| compound | symmetry | system | method | remark | result |
|---|---|---|---|---|---|
| Si(100)-(2×1), with one F on each dimer atom | - | etch step (*Si)2(*SiF)SiF + HF(g) → (*Si)(*SiF)SiF2 + *SiH (HF breaking the Si-Si back bond; biaxially strained by +2%), 1.23 nm² cell | transition-state theory on RPBE//r2SCAN+rVV10 | r2SCAN+rVV10 missed its lab check on barriers | log10 of the reaction rate per free site in s⁻¹ from the gas phase at 1 Torr and 25 °C -21.2; log10 of the reaction rate per free site in s⁻¹ from the gas phase at 1 Torr and 250 °C -10.8; log10 of the reaction rate per free site in s⁻¹ from the gas phase at 1 Torr and 600 °C -5.2 |
| amorphous Si<sub>3</sub>N<sub>4</sub> with 4.3 NH<sub>2</sub> and 4.3 NH per 100 Å² of surface | - | reaction NH2* + BuNH2 → C4H10N* + NH3 (BuNH2 = butylamine), A = 1.16 nm² per cell | HSE06-D3(BJ)//r2SCAN+rVV10 | not checked against measurements; its edge-sharing tetrahedra may be unusually reactive; one patch of a glass that a learned potential made; the slab has a lower form | energy change of reaction from isolated reactants to adsorbed products -0.75 eV; ΔE, separated reactants → separated products -0.26 eV; energy required to desorb the gaseous product 0.49 eV |
| the reaction BHOC(CH3)(CHC(CH3)(O))* → acac* + BH* on Co(0001) | - | acac: acetylacetonate | harmonic transition-state theory on RPBE//rev-vdW-DF2 | - | log10 of the forward rate coefficient in s⁻¹ at 200 °C 0.8; log10 of the forward rate coefficient in s⁻¹ at 300 °C 3.0; log10 of the forward rate coefficient in s⁻¹ at 400 °C 4.5; log10(k<sub>rev</sub>/s⁻¹) at 300 °C, per site at unit coverages 6.8 |
| AlSb | F-43m | coherent twin boundary on (111), a rotation twin, under 3% compressive strain along the plane's normal, counting the work against that constant stress | HSE06 on r2SCAN geometries | - | −eΔφ across the fault, going toward the cation face (φ = electrostatic potential) 0.008 eV |
| amorphous indium zinc oxide with an atomic In:Zn ratio of 1:5 | - | Zn atom (with a share of the trapped electrons; neighbours O at 1.98, 2.00 and 2.13 Å; nearest metal Zn at 2.56 Å; 1.74 Å from the defect) at an O vacancy (charge 0; the missing O was bonded to 4 Zn; nearest metals Zn at 1.7 Å, Zn at 1.9 Å, Zn at 2.1 Å, Zn at 2.8 Å and Zn at 2.9 Å) | r2SCAN | not checked against measurements; a learned potential made the glass; it may ionize in a larger cell; with the core hole its sign may differ | Zn 1s BE shift (initial state only) vs. mean Zn BE of the defect-free film 0.53 eV; initial-state Zn 1s core-level binding energy shift relative to the same atom in the defect-free structure 0.66 eV |
| Ru(cyclo[CH2CHCHCHCHCH])(PhEt) adsorbed on Ru(0001) | - | PhEt: ethylbenzene | RPBE//rev-vdW-DF2 | the same calculation in rev-vdW-DF2 missed its lab check | ΔE<sub>f</sub> (vs. Ru(s), CH<sub>4</sub>(g), H<sub>2</sub>(g)) 16.86 eV |
| isolated neutral Be–Pt atom pair | - | CM-frame energies, classical scattering off the repulsive wall of the lowest electronic state found | scalar-relativistic MP2 | not checked against measurements | MTCS at 100 eV 2.40 Å²; MTCS at 300 eV 1.37 Å²; MTCS at 1000 eV 0.643 Å²; MTCS at 3000 eV 0.286 Å² |
| antipolar Pbca-HfO<sub>2</sub> with 6.25% of the host cations replaced by ytterbium and 1.56% of the oxygen sites left vacant to compensate | - | stress-free, Hf<sub>30</sub>Yb<sub>2</sub>O<sub>63</sub> SQS supercell, one configuration | HSE06 on r2SCAN+rVV10 geometries | not checked against measurements; 4f levels left out | computed band-gap energy (counting any defect levels) 5.05 eV |
| amorphous SiO2 with 4.1 OH per nm² | - | reaction O-H* + SiH3(nBu) → O-SiH2(nBu)* + H2 (SiH3(nBu) = butylsilane), 1.45 nm² cell, gas at 10 Pa | transition-state theory on HSE06-D3(BJ)//r2SCAN+rVV10 | not checked against measurements; one patch of a glass that a learned potential made; the slab has a lower form | log10 k<sub>des</sub> (k<sub>des</sub> in s⁻¹) for the gaseous product at 250 °C 12.2 |
| cubic scandium sesquioxide | - | As interstitial | DD-RSH-CAM | a lower state may be missing; the host's gap may be too wide; this method missed its lab check | (3+/+) transition level above the valence band 3.79 eV; (3+/+) transition level below the conduction band 3.49 eV |
| Heusler Cu<sub>2</sub>HfAl | - | - | r2SCAN | not checked against measurements | Hf s contribution to the projected density of states at the Fermi level 6 %; percentage Hf p character of the projected density of states at the Fermi level 1 %; Hf-d fraction of the projected DOS at the Fermi energy 51 %; Al s contribution to the projected density of states at the Fermi level 1 %; percentage Al p character of the projected density of states at the Fermi level 16 %; Cu s contribution to the projected density of states at the Fermi level 5 % |
| hydrogenated amorphous silicon carbonitride (a-SiCN:H, 21 at.% H, Si<sub>46</sub>N<sub>32</sub>C<sub>26</sub>H<sub>28</sub> cell) | - | one Ar atom | transition-state theory on rev-vdW-DF2 on r2SCAN+rVV10 geometries | not checked against measurements; the glass is a bond-switching model; uncertain by an order of magnitude or more; a real film may be far more permeable | log₁₀[P/(mol m⁻¹ s⁻¹ Pa⁻¹)] for the dilute gas at 25 °C, 5-cell median -61.9; log₁₀[P/(mol m⁻¹ s⁻¹ Pa⁻¹)] for the dilute gas at 200 °C, 5-cell median -44.3; log₁₀[P/(mol m⁻¹ s⁻¹ Pa⁻¹)] for the dilute gas at 400 °C, 5-cell median -35.4 |
| InGaZnO<sub>4</sub> (amorphous) | - | Ga atom (neighbours O at 1.88, 1.89, 2.08 and 2.22 Å; H at 1.54 Å; nearest metal Zn at 2.90 Å; 1.54 Å from the defect) at interstitial H (charge -1; as H on metal; nearest metals Ga at 1.5 Å, Zn at 2.3 Å, Ga at 2.5 Å, Ga at 2.9 Å and Zn at 3.0 Å) | HSE06 ΔSCF on r2SCAN geometries | not checked against measurements; a learned potential made the glass; the structure isn't a minimum in HSE06; usually not the lowest form at this charge; without the cell's charged background, about 0.2 eV higher per unit of positive charge | Ga 2p BE shift vs. mean Ga BE of the defect-free film -0.23 eV |
| alpha-Al2O3 | R-3c | Ge on Al's site, charge -1 | HSE06 | - | Ge–O distance to the 3 nearest O neighbors 2.06 angstrom; harmonic germanium–oxygen stretch constant for the 3 closest oxygen atoms 4.1 eV/Å²; Ge–O distance (4th to 6th nearest O atoms) 2.29 angstrom; k<sub>stretch</sub>(Ge–O) for the 4th–6th nearest O 0.8 eV/Å² |
| monoclinic hafnium(IV) oxide | No. 14 | defect pair of a Si dopant on a Hf site and a Nb dopant on a Hf site, charge +1, C1 symmetry, local vibrational mode: the 2nd highest of 2, mainly a stretch of O-Si | RPBE at r2SCAN's lattice | its lab check passed, but had no case like this; may lie within the host's longitudinal optical band | harmonic wavenumber 837 1/cm |
| amorphous Ga2O3 | - | O atom (bonded to 3 Ga; 3.16 Å from the defect) at interstitial H (charge +1; as a hydroxyl; nearest metals Ga at 2.4 Å, Ga at 2.5 Å, Ga at 2.8 Å, Ga at 3.3 Å and Ga at 3.3 Å) | HSE06 on r2SCAN geometries | such values missed their lab check; a learned potential made the glass; includes a lasting rearrangement of the glass | ¹⁷O quadrupole coupling constant (C_Q) 5.10 MHz |
| isolated neutral Na–Ba atom pair | - | unrestricted formalism, lowest electronic state obtained | scalar-relativistic r2SCAN | - | expectation value of S² at a separation of 1.8 Å 1.02; expectation value of S² at a separation of 2 Å 1.02; expectation value of S² at a separation of 2.2 Å 1.03; expectation value of S² at a separation of 2.4 Å 1.02; expectation value of S² at a separation of 2.6 Å 1.00; expectation value of S² at a separation of 2.8 Å 0.97 |
| gas-phase dissociation GaMe(iPr)⁺ → GaMe + iPr⁺ | - | - | ωB97M-V//ωB97X-D3(BJ) | not checked against measurements | reaction energy for dissociation at 0 K 2.45 eV |
| clean (100) surface of TiN | - | reaction RuCp2 → C10H9Ru* + H* (by C-H scission, on the surface's metal atoms; RuCp2 = bis(cyclopentadienyl)ruthenium), A = 1.16 nm² per cell | RPBE//r2SCAN+rVV10 | r2SCAN+rVV10 missed its lab check on barriers | activation barrier relative to the adsorbed state 1.83 eV; transition-state energy relative to the separated reactants 2.16 eV |
| H interstitial in amorphous In-Ga-Zn-O (In:Ga:Zn = 2:1:3) | - | 162-atom cell, configuration 5 | HSE06 + transition-state theory with r2SCAN prefactors | a learned potential made the glass; the activation energy is too high, to judge by measurements | common logarithm of the defect's diffusion coefficient in cm² s⁻¹, charge state +1, 100 °C -21.4; common logarithm of the defect's diffusion coefficient in cm² s⁻¹, charge state +1, 200 °C -17.1; common logarithm of the defect's diffusion coefficient in cm² s⁻¹, charge state +1, 300 °C -14.2; common logarithm of the defect's diffusion coefficient in cm² s⁻¹, charge state +1, 400 °C -12.3 |
| gas-phase reaction SiCl3OCH(CH3)2 → SiCl3OC(CH3)2 + H | - | - | r2SCAN+rVV10//PBE0-D3(BJ) | not checked against measurements | reaction enthalpy at 298 K 375.5 kJ/mol |
| Al(CH<sub>3</sub>)<sub>2</sub>BrCl* → Al(CH<sub>3</sub>)BrCl* + CH<sub>3</sub>* on Al-terminated Al<sub>3</sub>Ti(110) | - | - | RPBE//rev-vdW-DF2 | this method puts whole depositions too far uphill | reaction energy with each species adsorbed separately -0.19 eV |
| wurtzite AlN | P63mc | Sb on Al's site, with the pure elements as reservoirs | rev-vdW-DF2 with HSE06 band edges | an unsure finite-size correction; not checked against measurements | defect formation energy with E<sub>F</sub> halfway between the VBM and CBM 6.63 eV; equilibrium charge state for a mid-gap Fermi level 2 e |
| an N dangling bond (backed by two Si) near the interface of Si3N4 on Si(001) | - | 4.3 Å into the amorphous Si3N4 from interface 2, total charge 0, reaction: N• + H2 → N-H + H | HSE06 | one path at one site in one model; not checked against measurements | reverse barrier 0.74 eV |
| amorphous In-Ga-Zn oxide (In:Ga:Zn = 4:2:3) | - | O atom (bonded to 1 In, 1 Ga and 2 Zn; 2.95 Å from the defect) at an O vacancy holding one H (charge +1; as H on metal; the missing O was bonded to 2 In and 1 Ga; nearest metals Ga at 1.7 Å, In at 2.2 Å, In at 2.3 Å, Zn at 2.7 Å and Zn at 3.5 Å) | r2SCAN | such values missed their lab check; a learned potential made the glass; the sign means little, as η is near 1 | ¹⁷O quadrupole coupling constant (C_Q) -3.94 MHz; η<sub>Q</sub> 0.97 |
| LaCl3(10-10) | - | reaction La(hfac)2* + Cl* → La vacancy + LaCl(hfac)2(g) at a top La atom (originally bonded to 8 Cl), 1.96 nm² cell | ωB97M-V//r2SCAN+rVV10 | not checked against measurements | desorption energy (E<sub>des</sub>) of the etch product 4.90 eV |
| CH<sub>2</sub>CHCCH* → CH<sub>2</sub>CHCC* + H* on Mo(110) | - | - | harmonic transition-state theory on rev-vdW-DF2 | this method missed its lab check on barriers | log10 of the forward rate coefficient in s⁻¹ at 200 °C 2.8; log10 of the forward rate coefficient in s⁻¹ at 300 °C 4.7; log10 of the forward rate coefficient in s⁻¹ at 400 °C 6.0; log10(k<sub>rev</sub>/s⁻¹) at 300 °C, per site at unit coverages 3.7; log10 γ at 300 °C, γ = reaction probability per gas-surface collision 0.0 |
| wurtzite CoO(0001) with 5.7 bridging OH per nm² (a model of cobalt's native oxide) | - | reaction O-H* + hexyne → O-(hexyne·H)* (hexyne = 3-hexyne), 1.40 nm² cell | rev-vdW-DF2//r2SCAN+rVV10 | r2SCAN+rVV10 missed its lab check on barriers; a lower path may exist; this method nearly closes the oxide's gap | activation barrier relative to the adsorbed state 0.29 eV; transition-state energy relative to the separated reactants -0.25 eV |
| NaCu<sub>4</sub>Sb<sub>2</sub> | No. 166 | geometry optimized at the r²SCAN level | HSE06 | - | areal ballistic conductance for transport normal to the (0001) plane 0.0383 ×10¹⁵ S/m²; areal ballistic conductance for transport normal to the (10-10) plane 0.447 ×10¹⁵ S/m²; areal ballistic conductance for transport normal to the (11-20) plane 0.421 ×10¹⁵ S/m²; areal ballistic conductance for transport normal to the (10-11) plane 0.443 ×10¹⁵ S/m² |
| IrO2 | P42/mnm | Cu migration by the vacancy mechanism, on Ir's site, paired with a vacancy of Ir, rich limits set by the pure elements or spontaneous vacancies, ignoring other compounds | RPBE on r2SCAN geometries | the same calculation in r2SCAN missed its lab check; a structure wasn't relaxed in its final electronic state; diffusion in real samples may be far faster | activation energy of diffusion with equilibrium vacancies, Ir-rich 6.16 eV; activation energy of diffusion with equilibrium vacancies, O-rich 4.34 eV |
| the gas-phase oxidative addition Pt(CH3)2 + NH3 → PtH(CH3)2(NH2) | - | - | transition-state theory with Eckart tunneling on ωB97M-V//ωB97X-D3(BJ) | this method missed its lab check on rates; may be far slower at low pressure | log10 k at 100 °C (high-pressure limit, k in cm³ molecule⁻¹ s⁻¹) -23.2; log10 k at 200 °C (high-pressure limit, k in cm³ molecule⁻¹ s⁻¹) -21.2; log10 k at 300 °C (high-pressure limit, k in cm³ molecule⁻¹ s⁻¹) -19.8; log10 k at 400 °C (high-pressure limit, k in cm³ molecule⁻¹ s⁻¹) -18.7 |
| EtCp adlayer on Co/Si-terminated CoSi<sub>2</sub>(110) | - | in-plane cell area 1.62 nm² | rev-vdW-DF2 | - | Φ(θ = 2.5 nm⁻²) 3.44 eV; average net Bader charge on each adsorbate at 2.5 nm^-2 -1.28 e; Φ(θ = 3.1 nm⁻²) 3.51 eV; average net Bader charge on each adsorbate at 3.1 nm^-2 -1.65 e; Φ(θ = 4.9 nm⁻²) 3.80 eV; average net Bader charge on each adsorbate at 4.9 nm^-2 -0.62 e |